Relaxed structures from a DFT study of these cases:
- an O vacancy with added H near the interface of SiO2 on the polar faces of Al0.25Ga0.75N
- an O vacancy near the interface of SiO2 on the polar faces of Al0.25Ga0.75N

They can include metastable forms and reference structures, such as a clean host or a free molecule. Learned potentials proposed many of the starting structures, and made any amorphous part.

A periodic cell (Al20Ga59H7N75O72Si33, charge +1), relaxed in r2SCAN:
266
Lattice="11.4786 0 0 -0.4415 11.4701 0 0.8757 -0.6175 24.9292" pbc="T T T"
N 2.288 8.816 0.446
N 8.482 7.155 0.493
N 4.61 11.041 0.581
N 9.393 4.135 0.683
N 6.232 4.871 0.747
N 3.286 5.694 0.717
N 0.15 6.423 0.699
N 5.411 7.91 0.683
N 1.024 3.371 0.847
N 10.742 9.539 0.843
N 7.768 10.303 0.844
N 1.867 0.394 0.866
N 10.363 1.114 0.932
N 7.213 1.881 0.869
N 4.123 2.673 0.956
Ga 8.021 5.383 1.25
Ga 10.281 7.687 1.226
Ga 4.083 9.277 1.207
Ga 6.777 0.062 1.345
Ga 3.732 0.825 1.303
Ga 11.145 4.676 1.331
Ga 1.91 7.007 1.259
Ga 7.207 8.492 1.301
Al 1.04 10.043 1.273
Ga 9.001 2.371 1.402
Ga 2.776 3.952 1.421
Al 5.009 6.151 1.371
Al 9.473 10.833 1.426
Al 0.583 1.635 1.456
Ga 5.9 3.147 1.497
N 8.025 5.422 3.242
N 10.264 7.692 3.209
N 4.098 9.2 3.219
N 1.091 9.957 3.196
N 6.763 0.063 3.302
N 3.717 0.828 3.285
N 0.618 1.621 3.323
N 8.962 2.381 3.35
N 11.161 4.663 3.282
N 4.998 6.19 3.277
N 1.963 6.984 3.253
N 7.151 8.458 3.255
N 9.433 10.769 3.304
N 5.899 3.18 3.414
N 2.799 3.971 3.36
Ga 10.77 9.473 3.845
Ga 1.94 0.301 3.866
Ga 10.313 1.099 3.915
Ga 4.112 2.628 3.938
Ga 1.023 3.413 3.941
Ga 9.383 4.186 3.917
Al 6.311 4.949 3.918
Al 3.254 5.72 3.902
Ga 0.155 6.454 3.865
Ga 8.505 7.193 3.884
Al 5.415 7.96 3.854
Al 2.372 8.731 3.867
Ga 7.651 10.247 3.903
Ga 4.563 10.994 3.909
Ga 7.199 1.848 3.962
N 1.928 0.309 5.822
N 6.32 4.94 5.822
N 3.226 5.721 5.813
N 0.176 6.418 5.849
N 8.513 7.21 5.845
N 5.406 7.991 5.771
N 2.394 8.701 5.799
N 10.762 9.478 5.798
N 10.306 1.084 5.856
N 7.181 1.81 5.906
N 4.107 2.619 5.888
N 0.989 3.419 5.879
N 9.435 4.187 5.869
N 7.612 10.277 5.87
N 4.589 10.977 5.892
Ga 0.603 1.597 6.448
Ga 8.974 2.374 6.44
Al 11.172 4.666 6.45
Al 1.917 6.945 6.41
Ga 10.293 7.708 6.442
Al 4.129 9.214 6.427
Ga 1.045 9.99 6.423
Ga 9.424 10.749 6.422
Al 6.76 0.059 6.471
Ga 3.688 0.814 6.464
Ga 5.889 3.156 6.486
Ga 2.776 3.925 6.455
Ga 8.075 5.428 6.518
Ga 5.003 6.212 6.494
Ga 7.166 8.47 6.476
N 11.172 4.629 8.344
N 1.921 6.915 8.321
N 4.164 9.178 8.347
N 6.76 0.076 8.387
N 3.657 0.85 8.447
N 0.632 1.551 8.398
N 8.974 2.361 8.365
N 2.814 3.874 8.405
N 10.263 7.731 8.397
N 1.052 10.04 8.394
N 9.433 10.732 8.368
N 5.86 3.19 8.458
N 8.034 5.4 8.485
N 5.056 6.203 8.5
N 7.122 8.438 8.451
Ga 10.293 1.072 8.943
Ga 0.106 6.426 8.929
Ga 2.366 8.712 8.898
Al 1.914 0.315 8.981
Ga 7.222 1.894 9.013
Al 4.12 2.642 8.959
Ga 1.026 3.361 9.027
Ga 9.415 4.123 9.046
Ga 3.271 5.645 9.028
Ga 10.765 9.493 9.045
Ga 7.664 10.228 8.959
Ga 4.549 10.981 8.955
Al 6.317 4.915 9.141
Ga 8.505 7.201 9.094
Al 5.412 7.962 9.136
N 10.293 1.079 10.849
N 4.108 2.651 10.835
N 2.345 8.638 10.844
N 1.929 0.315 10.931
N 0.138 6.455 10.856
N 7.691 10.239 10.898
N 7.289 1.874 10.985
N 0.998 3.278 10.98
N 9.435 4.05 10.98
N 3.2 5.672 11.025
N 8.517 7.213 11.045
N 4.522 10.955 10.975
N 6.312 4.887 11.11
N 5.33 8.035 11.136
N 10.805 9.533 11.054
Al 1.864 6.901 11.173
Ga 6.79 0.054 11.318
Ga 3.714 0.881 11.288
Al 0.542 1.509 11.514
Ga 11.205 4.647 11.536
Ga 1.149 9.986 11.541
Ga 9.433 10.798 11.504
Ga 5.851 3.04 11.617
Al 9.068 2.307 11.652
Ga 2.746 3.848 11.674
Ga 8.156 5.377 11.673
Ga 10.317 7.7 11.727
Ga 7.193 8.496 11.667
Al 3.923 9.273 11.652
Ga 4.967 6.172 11.812
O 11.679 0.984 13.139
O 2.697 9.73 13.091
O 6.881 -0.017 13.196
O 5.37 2.031 13.188
H 2.81 3.747 13.191
H 10.494 7.856 13.241
O 11.397 5.186 13.261
O 8.699 5.323 13.393
O 7.383 8.998 13.437
H 6.364 0.799 13.47
O 4.987 6.039 13.641
O 8.991 11.118 13.672
Si 10.197 1.256 13.789
Si 7.488 10.454 14.057
Si 10.096 5.327 14.195
O 3.448 7.827 14.684
Si 3.032 9.373 14.696
Si 5.267 2.46 14.763
O 6.423 3.6 14.874
O 4.328 10.308 14.916
Si 4.185 6.411 14.993
O 3.76 2.854 15.151
O 10.138 4.076 15.21
O 2.966 5.347 15.247
O 10.128 6.632 15.189
O 10.531 1.571 15.356
O 6.88 10.617 15.536
O 1.154 3.293 15.646
O 5.694 1.178 15.66
Si 2.669 3.857 15.824
O 1.892 9.586 15.82
Si 5.343 11.057 15.928
Si 11.059 3.003 15.963
O 7.807 5.684 15.966
Si 7.186 4.181 16.179
Si 9.001 6.768 16.328
O 5.095 6.579 16.361
O 8.667 8.367 16.515
O 10.944 9.746 16.679
O 8.186 3.062 16.771
Si 0.989 9.449 17.184
O 6.005 4.321 17.283
O 2.972 3.88 17.388
Si 9.496 9.481 17.379
O 4.901 10.628 17.396
O 10.669 3.072 17.544
O 8.619 10.824 17.648
Si 5.62 5.826 17.739
O 9.518 6.305 17.79
O 1.075 7.982 17.917
Si 9.129 3.02 18.102
O 1.482 10.578 18.259
O 6.953 6.368 18.543
Si 3.138 4.675 18.769
O 4.391 5.713 18.767
O 8.927 1.658 18.924
O 9.881 8.975 18.871
Si 5.399 -0.401 18.963
Si 8.502 0.11 19
O 1.83 5.596 18.995
Si 8.472 5.865 18.955
O 4.502 0.939 19.143
O 8.658 4.25 19.06
O 6.925 0.009 19.195
Si 1.388 7.124 19.289
Si 1.717 -0.322 19.783
O 3.416 3.483 19.809
O 4.489 9.764 19.817
O 2.107 1.236 19.97
O 2.613 7.883 20.013
Si 3.591 1.906 20.099
Si 9.977 9.889 20.219
O 11.224 10.904 20.202
O 8.922 6.558 20.333
O 11.59 6.946 20.289
O 8.686 10.842 20.3
Si 3.294 9.155 20.74
O 2.195 10.34 20.839
Si 10.213 7.173 21.096
O 10.069 8.766 21.357
O 4.335 1.927 21.528
O 5.785 -0.249 22.073
O 3.654 8.679 22.256
Si 5.241 1.16 22.602
O 10.134 6.474 22.589
O 5.352 4.175 23.226
O 1.567 7.29 23.225
O 6.147 8.623 23.153
O 11.48 4.253 23.279
O 2.75 4.679 23.337
O 6.442 1.923 23.388
O 10.185 1.896 23.38
O 8.781 4.1 23.378
O 7.397 6.237 23.392
O 1.541 0.862 23.494
O 4.672 6.594 23.534
Ga 6.008 10.362 23.511
O 8.195 -0.577 23.564
O 8.723 8.312 23.571
Si 2.698 8.365 23.551
O 10.331 10.333 23.634
O 4.123 0.629 23.734
Ga 7.019 3.707 23.726
Ga 1.187 5.553 23.67
Si 8.954 6.726 23.681
O 1.985 9.84 23.68
Si 10.205 3.443 23.791
Si 4.2 5.057 23.84
Si 6.145 7.219 23.83
Ga 11.274 0.578 23.878
Si 2.707 -0.076 24.032
Si 8.854 9.84 24
H 1.93 2.741 24.75
H 8.05 1.236 24.772
H 11.563 9.014 24.75
H 5.098 2.101 24.872

A periodic cell (Al20Ga59H7N75O72Si33, charge +1), relaxed in r2SCAN:
266
Lattice="11.4786 0 0 -0.4415 11.4701 0 0.8757 -0.6175 24.9292" pbc="T T T"
N 2.299 8.833 0.449
N 8.494 7.168 0.497
N 4.623 11.059 0.588
N 9.405 4.151 0.692
N 3.295 5.711 0.73
N 0.161 6.441 0.713
N 5.421 7.927 0.693
N 6.242 4.888 0.753
N 10.756 9.559 0.848
N 7.785 10.32 0.848
N 1.881 0.41 0.866
N 10.375 1.127 0.934
N 7.227 1.899 0.871
N 1.035 3.39 0.855
N 4.135 2.692 0.958
Ga 10.293 7.707 1.235
Ga 4.094 9.296 1.216
Ga 6.793 0.08 1.349
Ga 3.745 0.843 1.308
Ga 11.155 4.694 1.345
Ga 8.032 5.399 1.258
Ga 1.921 7.028 1.271
Ga 7.22 8.51 1.308
Al 1.054 10.061 1.282
Ga 9.015 2.386 1.408
Ga 2.787 3.969 1.433
Al 5.021 6.168 1.381
Al 9.487 10.85 1.438
Al 0.595 1.651 1.459
Ga 5.912 3.164 1.503
N 10.279 7.719 3.22
N 4.11 9.225 3.226
N 1.106 9.982 3.204
N 6.779 0.087 3.304
N 3.731 0.853 3.288
N 0.631 1.643 3.326
N 11.175 4.688 3.295
N 8.04 5.447 3.252
N 5.011 6.216 3.286
N 1.976 7.012 3.264
N 7.165 8.482 3.262
N 9.449 10.793 3.315
N 8.979 2.403 3.356
N 5.915 3.204 3.418
N 2.812 3.995 3.371
Ga 1.955 0.327 3.874
Ga 10.329 1.122 3.929
Ga 4.128 2.651 3.944
Ga 1.035 3.434 3.95
Ga 9.396 4.208 3.927
Al 6.325 4.973 3.923
Al 3.267 5.748 3.91
Ga 0.169 6.48 3.876
Ga 8.52 7.22 3.894
Al 5.429 7.988 3.862
Al 2.387 8.76 3.883
Ga 10.787 9.5 3.86
Ga 7.666 10.273 3.914
Ga 4.579 11.02 3.915
Ga 7.215 1.871 3.967
N 1.946 0.34 5.826
N 6.335 4.971 5.827
N 3.239 5.759 5.821
N 5.421 8.028 5.779
N 2.41 8.738 5.819
N 10.782 9.512 5.814
N 10.326 1.112 5.87
N 7.2 1.839 5.909
N 4.126 2.649 5.891
N 1.001 3.445 5.889
N 9.45 4.213 5.883
N 0.194 6.45 5.863
N 8.532 7.244 5.857
N 7.629 10.311 5.878
N 4.608 11.01 5.889
Ga 2.793 3.958 6.446
Al 1.933 6.985 6.425
Al 4.15 9.257 6.445
Ga 1.062 10.033 6.449
Ga 9.439 10.779 6.443
Al 6.773 0.091 6.485
Ga 3.708 0.841 6.473
Ga 0.624 1.619 6.467
Ga 8.988 2.396 6.455
Ga 5.909 3.183 6.49
Al 11.188 4.697 6.456
Ga 8.09 5.46 6.519
Ga 5.021 6.249 6.494
Ga 10.313 7.745 6.455
Ga 7.182 8.509 6.487
N 1.935 6.963 8.345
N 6.773 0.116 8.39
N 3.682 0.888 8.437
N 0.659 1.576 8.421
N 8.988 2.381 8.383
N 2.828 3.918 8.39
N 11.187 4.667 8.357
N 10.291 7.774 8.415
N 4.19 9.234 8.366
N 1.074 10.097 8.424
N 9.449 10.765 8.387
N 5.882 3.222 8.458
N 8.052 5.437 8.49
N 5.075 6.248 8.499
N 7.141 8.483 8.458
Al 4.132 2.673 8.938
Ga 0.122 6.466 8.936
Ga 2.394 8.774 8.909
Al 1.969 0.368 9.041
Ga 10.316 1.098 8.971
Ga 7.23 1.911 9.046
Ga 1.052 3.387 9.006
Ga 9.421 4.144 9.028
Ga 3.294 5.682 9.016
Ga 7.668 10.283 8.993
Ga 4.571 11.046 9.019
Al 6.327 4.949 9.127
Ga 8.523 7.251 9.084
Al 5.432 8.011 9.144
Ga 10.788 9.543 9.075
N 4.1 2.73 10.785
N 10.319 1.106 10.878
N 0.165 6.477 10.895
N 2.373 8.699 10.851
N 7.698 10.291 10.912
N 2.001 0.39 10.999
N 7.293 1.921 11.02
N 1.013 3.319 10.97
N 9.452 4.077 10.979
N 3.222 5.723 11.011
N 8.544 7.256 11.029
N 4.539 11.028 11.013
N 6.326 4.933 11.099
Al 1.903 6.964 11.136
N 5.351 8.082 11.149
N 10.838 9.573 11.092
Ga 11.219 4.667 11.422
Ga 6.798 0.108 11.508
Ga 3.811 0.998 11.507
Al 0.571 1.544 11.532
Ga 5.838 3.08 11.587
Ga 2.778 3.899 11.629
Ga 8.162 5.425 11.597
Ga 1.192 10.053 11.583
Ga 9.431 10.823 11.55
Al 9.07 2.323 11.675
Ga 10.324 7.757 11.732
Ga 7.222 8.55 11.678
Al 3.953 9.344 11.66
Ga 4.986 6.224 11.798
O 5.056 1.995 13.041
O 2.677 9.775 13.109
O 11.713 1.112 13.181
H 2.707 3.83 13.162
O 6.917 -0.053 13.285
O 11.465 5.135 13.341
O 8.789 5.378 13.302
H 10.554 7.777 13.25
O 7.554 8.934 13.446
O 4.972 6.012 13.625
O 9.068 11.105 13.639
Si 10.193 1.248 13.789
H 0.667 4.629 13.824
Si 7.504 10.435 14.017
Si 10.033 5.318 14.257
Si 5.201 2.282 14.648
O 3.267 7.709 14.584
Si 3.005 9.296 14.682
O 6.4 3.416 14.754
Si 4.123 6.371 14.948
O 4.403 10.046 14.919
O 10.114 4.001 15.144
O 3.73 2.75 15.155
O 2.952 5.255 15.23
O 10.125 6.587 15.245
O 10.498 1.518 15.384
O 6.941 10.505 15.544
O 5.603 1.029 15.57
O 1.099 3.311 15.559
Si 2.664 3.765 15.811
O 1.887 9.546 15.823
O 7.776 5.599 15.854
Si 5.389 10.925 15.858
Si 11.023 2.947 15.961
Si 7.111 4.092 16.06
O 5.024 6.598 16.315
Si 8.923 6.707 16.331
O 8.615 8.296 16.532
O 10.914 9.665 16.647
O 8.131 3.038 16.735
O 5.898 4.29 17.112
Si 0.962 9.396 17.17
O 2.861 3.785 17.386
Si 9.467 9.423 17.363
O 4.922 10.567 17.352
O 10.616 3.084 17.526
O 8.605 10.771 17.634
Si 5.551 5.78 17.653
O 9.44 6.196 17.768
O 1.056 7.93 17.904
Si 9.064 2.983 18.074
O 1.431 10.535 18.244
O 6.89 6.278 18.475
Si 3.081 4.607 18.748
O 4.336 5.637 18.689
Si 5.377 -0.453 18.909
O 8.899 1.607 18.87
Si 8.398 5.79 18.948
O 9.864 8.928 18.856
Si 8.471 0.06 18.972
O 1.787 5.542 18.994
O 4.471 0.885 19.095
O 8.572 4.177 19.066
O 6.897 -0.03 19.181
Si 1.357 7.077 19.283
Si 1.688 -0.37 19.773
O 3.394 3.428 19.788
O 4.458 9.724 19.783
O 2.093 1.184 19.964
O 2.589 7.826 20.007
Si 3.582 1.849 20.073
Si 9.947 9.852 20.201
O 11.195 10.866 20.196
O 8.867 6.512 20.303
O 11.543 6.907 20.265
O 8.658 10.806 20.278
Si 3.275 9.109 20.718
O 2.163 10.281 20.817
Si 10.163 7.133 21.07
O 10.018 8.725 21.335
O 4.353 1.892 21.487
O 5.785 -0.264 22.081
O 3.648 8.648 22.235
Si 5.254 1.157 22.589
O 10.096 6.453 22.566
O 5.349 4.171 23.243
O 1.557 7.309 23.242
O 6.149 8.631 23.161
O 11.482 4.276 23.287
O 2.755 4.694 23.35
O 6.457 1.929 23.363
O 10.202 1.911 23.386
O 8.785 4.103 23.389
O 7.397 6.245 23.402
O 1.551 0.874 23.495
O 4.68 6.6 23.545
Si 2.705 8.374 23.549
Ga 6.021 10.37 23.523
O 8.208 -0.57 23.567
O 8.734 8.319 23.581
O 10.343 10.341 23.62
O 4.133 0.661 23.731
Ga 7.023 3.71 23.731
Ga 1.194 5.569 23.686
Si 8.954 6.732 23.687
O 2.018 9.861 23.668
Si 10.213 3.456 23.801
Si 6.15 7.231 23.843
Ga 11.285 0.586 23.881
Si 4.206 5.067 23.855
Si 2.723 -0.056 24.032
Si 8.869 9.85 24.002
H 8.066 1.255 24.774
H 1.941 2.764 24.759
H 11.576 9.033 24.756
H 5.099 2.12 24.873

A periodic cell (Al20Ga59H7N75O72Si33, charge -1), relaxed in r2SCAN:
266
Lattice="11.4786 0 0 -0.4415 11.4701 0 0.8757 -0.6175 24.9292" pbc="T T T"
N 2.266 8.845 0.417
N 8.461 7.186 0.489
N 4.589 11.06 0.56
N 9.366 4.161 0.654
N 6.21 4.897 0.718
N 3.264 5.72 0.689
N 0.123 6.449 0.668
N 5.394 7.931 0.659
N 1.836 0.414 0.839
N 7.187 1.906 0.839
N 0.999 3.398 0.819
N 10.72 9.566 0.812
N 7.748 10.325 0.809
N 10.338 1.14 0.902
N 4.096 2.703 0.931
Ga 7.996 5.409 1.239
Ga 1.885 7.032 1.237
Ga 10.261 7.716 1.215
Ga 4.061 9.297 1.193
Ga 6.757 0.088 1.327
Ga 3.706 0.851 1.282
Ga 11.118 4.703 1.312
Ga 7.183 8.52 1.295
Al 1.014 10.067 1.26
Al 0.557 1.662 1.436
Ga 8.974 2.397 1.38
Ga 2.749 3.981 1.406
Al 4.986 6.175 1.354
Al 9.449 10.859 1.405
Ga 5.874 3.173 1.479
N 7.991 5.451 3.218
N 1.933 7.016 3.217
N 10.234 7.724 3.183
N 7.116 8.49 3.234
N 4.066 9.229 3.187
N 1.06 9.988 3.168
N 6.731 0.096 3.271
N 3.685 0.861 3.253
N 0.586 1.655 3.294
N 8.929 2.414 3.318
N 2.767 4.005 3.334
N 11.128 4.696 3.253
N 4.967 6.221 3.251
N 9.4 10.802 3.272
N 5.867 3.213 3.387
Al 5.379 7.991 3.847
Ga 10.737 9.507 3.833
Ga 1.908 0.335 3.853
Ga 10.279 1.132 3.898
Ga 7.166 1.881 3.947
Ga 4.08 2.659 3.928
Ga 0.99 3.447 3.927
Ga 9.351 4.216 3.904
Al 6.277 4.98 3.908
Al 3.221 5.755 3.889
Ga 0.126 6.486 3.852
Ga 8.473 7.224 3.869
Al 2.34 8.763 3.852
Ga 7.616 10.282 3.891
Ga 4.529 11.024 3.894
N 1.889 0.348 5.789
N 10.262 1.125 5.823
N 9.397 4.223 5.845
N 6.278 4.974 5.8
N 3.186 5.763 5.786
N 0.146 6.457 5.815
N 8.471 7.243 5.812
N 5.361 8.027 5.752
N 2.357 8.741 5.763
N 10.718 9.517 5.767
N 7.566 10.316 5.836
N 7.141 1.847 5.878
N 4.069 2.657 5.864
N 0.951 3.461 5.854
N 4.546 11.01 5.854
Ga 0.561 1.634 6.432
Ga 8.93 2.409 6.437
Ga 2.74 3.971 6.448
Al 11.135 4.71 6.439
Al 1.885 6.996 6.41
Ga 10.254 7.743 6.424
Al 4.082 9.254 6.434
Ga 1.006 10.026 6.417
Ga 9.377 10.789 6.41
Al 6.71 0.095 6.46
Ga 3.65 0.846 6.461
Ga 5.85 3.191 6.489
Ga 8.032 5.464 6.508
Ga 4.961 6.248 6.495
Ga 7.126 8.509 6.464
N 11.127 4.682 8.32
N 1.886 6.979 8.3
N 10.219 7.757 8.349
N 4.115 9.224 8.336
N 0.995 10.087 8.346
N 9.366 10.785 8.331
N 6.697 0.121 8.35
N 3.616 0.888 8.411
N 0.575 1.6 8.361
N 8.919 2.402 8.354
N 5.818 3.227 8.444
N 2.775 3.931 8.384
N 7.084 8.479 8.415
N 7.985 5.434 8.457
N 5.009 6.236 8.479
Ga 10.242 1.109 8.925
Al 4.07 2.679 8.949
Ga 0.083 6.487 8.925
Al 1.864 0.351 8.98
Ga 7.166 1.91 9.032
Ga 0.986 3.412 8.994
Ga 9.37 4.168 9.032
Ga 2.301 8.793 8.978
Ga 10.711 9.533 9.027
Ga 7.589 10.285 8.957
Ga 4.504 11.019 9
Al 6.27 4.954 9.144
Ga 3.213 5.712 9.05
Ga 8.467 7.239 9.074
Al 5.372 8.002 9.119
N 1.857 0.441 10.843
N 10.243 1.123 10.845
N 4.062 2.697 10.803
N 11.594 6.517 10.838
N 0.947 3.362 10.938
N 2.289 8.735 10.878
N 10.653 9.54 10.935
N 7.575 10.308 10.868
N 7.242 1.912 10.985
N 9.397 4.094 10.964
N 3.147 5.734 11.045
N 8.468 7.22 11.007
N 4.454 10.991 10.996
N 6.273 4.933 11.109
N 5.334 8.047 11.066
Al 1.829 7.018 11.24
Ga 3.622 0.912 11.264
Al 0.518 1.585 11.375
Ga 9.341 10.796 11.415
Ga 6.687 0.12 11.506
Ga 11.172 4.727 11.492
Al 9.007 2.349 11.607
Ga 5.797 3.086 11.609
Ga 7.168 8.537 11.629
Ga 2.713 3.888 11.656
Ga 8.12 5.419 11.681
Ga 10.258 7.779 11.675
Al 3.918 9.235 11.669
Ga 4.933 6.241 11.812
Ga 0.946 10.044 12.001
O 11.69 1.093 13.114
O 5.295 2.171 13.14
H 2.738 3.732 13.177
O 11.418 5.185 13.234
H 10.406 7.814 13.197
O 6.868 -0.076 13.276
H 0.704 0.209 13.307
O 3.287 9.022 13.287
O 8.718 5.291 13.399
O 7.547 8.936 13.388
O 9.465 -0.325 13.629
O 4.975 6.216 13.655
Si 10.078 1.275 13.782
Si 7.48 10.423 13.979
Si 10.128 5.301 14.179
Si 5.375 2.378 14.729
O 6.498 3.556 14.948
Si 3.255 9.166 14.891
Si 4.351 6.32 15.138
O 4.282 10.38 15.128
O 3.865 2.719 15.22
O 10.233 4.027 15.18
O 10.181 6.573 15.214
O 10.588 1.525 15.318
O 3.118 5.24 15.262
O 3.724 7.758 15.489
O 6.978 10.471 15.524
O 1.258 3.215 15.593
O 5.879 1.163 15.671
Si 2.785 3.754 15.814
O 1.884 9.459 15.762
Si 11.163 2.951 15.913
Si 5.495 11.044 15.935
O 7.968 5.486 16.093
Si 7.314 3.99 16.267
O 5.404 6.188 16.394
Si 9.095 6.645 16.393
O 8.687 8.221 16.602
O 10.94 9.667 16.709
O 8.361 2.869 16.785
Si 1.018 9.377 17.13
O 3.02 3.796 17.398
Si 9.503 9.369 17.42
O 10.837 2.987 17.512
O 6.242 4.052 17.496
O 5.192 10.655 17.466
O 8.6 10.691 17.731
Si 5.816 5.575 17.843
O 9.681 6.216 17.846
O 1.1 7.948 17.951
Si 9.316 2.883 18.105
O 1.528 10.537 18.181
O 7.112 6.182 18.66
Si 3.211 4.613 18.755
O 4.525 5.57 18.802
O 9.915 8.865 18.911
Si 5.533 -0.383 19.008
O 9.168 1.534 18.962
O 1.938 5.579 18.963
Si 8.655 5.723 19.006
Si 8.586 0.038 19.082
O 8.87 4.112 19.079
O 4.563 0.915 19.154
Si 1.49 7.093 19.29
O 7.019 0.101 19.381
Si 1.765 -0.376 19.7
O 3.414 3.438 19.828
O 4.595 9.767 19.84
O 2.136 1.185 19.906
O 2.74 7.85 19.982
Si 3.611 1.863 20.079
O 11.278 10.842 20.139
Si 10.057 9.802 20.231
O 9.095 6.418 20.39
O 11.743 6.873 20.358
O 8.756 10.733 20.373
Si 3.374 9.145 20.714
O 2.244 10.3 20.766
Si 10.353 7.105 21.14
O 10.216 8.699 21.38
O 4.312 1.903 21.529
O 5.761 -0.254 22.084
O 3.669 8.693 22.255
Si 5.23 1.161 22.603
O 10.211 6.474 22.666
O 6.167 8.632 23.127
O 5.332 4.176 23.208
O 1.56 7.312 23.198
O 8.766 4.104 23.337
O 11.489 4.232 23.26
O 2.736 4.717 23.306
O 6.435 1.934 23.369
O 10.16 1.909 23.353
O 7.415 6.26 23.376
O 8.177 -0.558 23.538
O 1.526 0.888 23.463
O 4.687 6.602 23.503
O 8.741 8.337 23.523
Si 2.682 8.395 23.527
Ga 5.994 10.363 23.514
Ga 1.162 5.575 23.646
O 1.967 9.87 23.631
O 10.314 10.363 23.594
O 4.109 0.649 23.737
Ga 7.006 3.722 23.707
Si 8.969 6.757 23.682
Si 10.188 3.455 23.766
Si 4.188 5.077 23.817
Si 6.152 7.232 23.811
Ga 11.26 0.603 23.855
Si 2.686 -0.053 24.011
Si 8.841 9.864 23.969
H 8.021 1.262 24.743
H 1.903 2.77 24.723
H 11.542 9.038 24.72
H 5.065 2.137 24.848
